Simulation summary

Boltzmann equation in r2SCAN run on Ga2SiTe [I-42d] finished: relative coherence contribution to the lattice thermal conductivity at 300 K (BTE, r2SCAN) = 1.00 %, ratio of maximum to minimum directional lattice thermal conductivity at 300 K from the Boltzmann transport equation with the r2SCAN functional = 1.12, lattice thermal conductivity along the least conductive direction at 300 K (r2SCAN) = 10.9 W/m-K, mean relative phonon linewidth at 300 K (BTE, r2SCAN) = 0.60 %, mean κ_lat at T = 300 K obtained by solving the phonon Boltzmann equation with r2SCAN force constants = 11.79 W/m-K
Boltzmann equation in r2SCAN run on ZnSb2O6 [P42/mnm] finished: relative coherence contribution to the lattice thermal conductivity at 300 K (BTE, r2SCAN) = 1.88 %, ratio of maximum to minimum directional lattice thermal conductivity at 300 K from the Boltzmann transport equation with the r2SCAN functional = 1.05, r2SCAN BTE phonon thermal conductivity κ_ph in the direction of poorest heat conduction at 300 K = 18.92 W/m-K, mean relative phonon linewidth at 300 K (BTE, r2SCAN) = 1.06 %, mean κ_lat at T = 300 K obtained by solving the phonon Boltzmann equation with r2SCAN force constants = 19.26 W/m-K, direction-averaged κ_L (r2SCAN, 300 K, 20 nm grains) = 5.94 W/m-K
Boltzmann equation in r2SCAN run on Tb2Te3 [Fddd] finished: relative coherence contribution to the lattice thermal conductivity at 300 K (BTE, r2SCAN) = 6.98 %, ratio of maximum to minimum directional lattice thermal conductivity at 300 K from the Boltzmann transport equation with the r2SCAN functional = 1.11, r2SCAN BTE phonon thermal conductivity κ_ph in the direction of poorest heat conduction at 300 K = 2.07 W/m-K, mean relative phonon linewidth at 300 K (BTE, r2SCAN) = 1.18 %, mean phonon thermal conductivity at 300 K calculated with the r2SCAN functional = 2.15 W/m-K
Boltzmann equation in r2SCAN run on MgHgS2 [P-4m2] finished: relative coherence contribution to the lattice thermal conductivity at 300 K (BTE, r2SCAN) = 4.00 %, ratio of maximum to minimum directional lattice thermal conductivity at 300 K from the Boltzmann transport equation with the r2SCAN functional = 2.25, r2SCAN BTE phonon thermal conductivity κ_ph in the direction of poorest heat conduction at 300 K = 1.35 W/m-K, mean relative phonon linewidth at 300 K (BTE, r2SCAN) = 4.10 %, mean phonon thermal conductivity at 300 K calculated with the r2SCAN functional = 2.5 W/m-K